First-principles data

Q: What does optB88-vdW//rev-vdW-DF2 give for the reaction MoCl5(g) → Mo(s) + 5/2 Cl2(g) (remark: this method missed its lab check, putting depositions too far uphill)?
A: The electronic reaction energy ΔEr is 5.21 eV, the Gibbs reaction energy at 200 °C, all gases at 1 bar each is 4.32 eV, the Gibbs reaction energy at 300 °C, all gases at 1 bar each is 4.14 eV and the Gibbs reaction energy at 400 °C, all gases at 1 bar each is 3.98 eV.

Task: estimate the optB88-vdW//rev-vdW-DF2 result for the reaction Ru(cymene)(chd)(g) + 43 O3(g) → Ru(s) + 16 CO2(g) + 43 O2(g) + 11 H2O(g) (chd: 1,3-cyclohexadiene, cymene: p-cymene) (remark: this method missed its lab check, putting depositions too far uphill).
Answer: electronic reaction energy ΔEr -147.08 eV, Gibbs reaction energy at 200 °C, all gases at 1 bar each -164.55 eV, Gibbs reaction energy at 300 °C, all gases at 1 bar each -168.33 eV and Gibbs reaction energy at 400 °C, all gases at 1 bar each -172.02 eV